freestanding (111)-oriented cubic Fm-3m HfO2 thin film with a thickness of 2 cation layers, bare; r²SCAN on r²SCAN+rVV10 geometries (remark: not checked against measurements); surface formation energy (mean of both faces): 1.06 J/m^2; E − E(bulk monoclinic P21/c): 958.9 meV per cation; bulk energy of the parent phase with respect to monoclinic P21/c bulk: 233.2 meV per cation; unsigned vacuum potential jump ΔV_vac between opposite faces: 0.00 eV
free-standing (001) slab of polar orthorhombic (Pca21) ZrO2 with 6 cation layers, polar axis c, 1×2 cell, with 2 × (OH⁻ added on the positive face and H⁺ added on the negative face) per 53 Å² cell; r²SCAN+rVV10 (remark: not checked against measurements); surface formation energy (mean of both faces, relative to the crystal and free H2O at 0 K): 1.33 J/m^2; energy measured from the monoclinic (P21/c) bulk and a reservoir of free H2O at 0 K: 403.5 meV per cation; bulk energy of the parent phase with respect to monoclinic P21/c bulk: 34.8 meV per cation